AlN (P-6m2, #187) | rSCAN | energy difference ΔE with respect to the wurtzite phase: 888.4 meV/atom